Computed values

crystal  symmetry  system  theory  remark  surface formation energy [J/m2]
YAuSi(11-20) slab  P63mc  d_slab = 4.3 Å  optB88-vdW  -  1.54
BaPt4In6(001) slab  I-42m  d_slab = 10.0 Å  r²SCAN+D3(BJ)-ATM  doubtful: it includes the strain energy of another functional's geometry  1.20
SrIn8  I4/mmm  (100) surface, 14.7 Å film  DFT-LDA  doubtful: it includes the strain energy of another functional's geometry  0.52
HgAs2(10-11) slab  P-3m1  d_slab = 5.6 Å  HSE  doubtful: it includes the strain energy of another functional's geometry  0.18
ZrAu2  I4/mmm  (110) surface, 12.5 Å film  optB86b-vdW  doubtful: it includes the strain energy of another functional's geometry  1.42
CaTaNO2(100) slab  I4/mcm  d_slab = 5.4 Å  SOGGA  doubtful: it includes the strain energy of another functional's geometry  1.20
IrCu3Al6(11-20) slab  P3m1  d_slab = 6.2 Å  PET-OMAD-S (machine-learned potential)  -  1.37
Be2HgZnTe4  P3m1  (11-20) surface, 6.3 Å film  r²SCAN+SOC  doubtful: it includes the strain energy of another functional's geometry  0.20
Ta2NbW2Mo4(100) slab  C2/m  d_slab = 19.3 Å  r²SCAN  -  3.44
Cr3Mn4(101) slab  I4/mmm  d_slab = 8.2 Å  r²SCAN+rVV10  -  3.96
AgCuAl  P21/m  (010) surface, 8.8 Å film  optPBE-vdW  doubtful: it includes the strain energy of another functional's geometry  0.92
HfZrBi  I4mm  (110) surface, 7.9 Å film  r²SCAN  -  1.25
Ta3W2Mo(11-20) slab  P3m1  d_slab = 4.6 Å  rev-vdW-DF2  doubtful: it includes the strain energy of another functional's geometry  3.11
BaPdS2(110) slab  Cmcm  d_slab = 11.3 Å  r²SCAN  -  0.40
ZrIrP(10-10) slab  P-62m  d_slab = 11.0 Å  r²SCAN  -  2.08
InBiTe2(11-20) slab  R-3m  d_slab = 4.5 Å  r²SCAN  -  0.24
SrRh2Ga2(100) slab  P4/nmm  d_slab = 4.3 Å  MACE-MPA-0 (machine-learned potential)  -  0.94
Cs2MgI4(100) slab  I4/mmm  d_slab = 14.5 Å  DFT-LDA  doubtful: it includes the strain energy of another functional's geometry  0.17
SrSn2Se3  P-3m1  (10-10) surface, 14.8 Å film  r²SCAN  doubtful: it includes the strain energy of another functional's geometry  0.37
SrZnSb2  I4/mmm  (100) surface, 10.9 Å film  r²SCAN+D3(BJ)+SOC  doubtful: it includes the strain energy of another functional's geometry  0.80
MgIn2(001) slab  C2/c  d_slab = 20.6 Å  HSE  doubtful: it includes the strain energy of another functional's geometry  0.57
Nb5CrMn4(110) slab  P4/mmm  d_slab = 8.6 Å  HSEsol  doubtful: it includes the strain energy of another functional's geometry  1.73
Sc2PBi(11-20) slab  R-3m  d_slab = 5.7 Å  PET-OMAD-S (machine-learned potential)  -  1.27
Li2MgTiO4(100) slab  I-4m2  d_slab = 8.1 Å  r²SCAN  -  0.75
Ba3LaO4(010) slab  C2/m  d_slab = 9.4 Å  GGA-PBEsol  -  0.86
La4AgZn2Al  R-3m  (10-10) surface, 6.1 Å film  r²SCAN+SOC  doubtful: it includes the strain energy of another functional's geometry  0.93
PdCd  P4/mmm  (110) surface, 10.6 Å film  DFT-LDA  doubtful: it includes the strain energy of another functional's geometry  1.49
Pd2TeSe6(0001) slab  P-31m  d_slab = 4.8 Å  HISS  doubtful: it includes the strain energy of another functional's geometry  0.02
Ir3Zn7  C2/m  (100) surface, 13.3 Å film  GGA-PBEsol  -  1.95
CoPt5(10-10) slab  P-62m  d_slab = 12.3 Å  HSE  doubtful: it includes the strain energy of another functional's geometry  1.57
In2Se5  I4/m  (100) surface, 3.6 Å film  PET-MAD-S 1.6 (machine-learned potential)  -  0.40
Cu2Al5(110) slab  I4/mmm  d_slab = 9.9 Å  GAM  doubtful: it includes the strain energy of another functional's geometry  1.83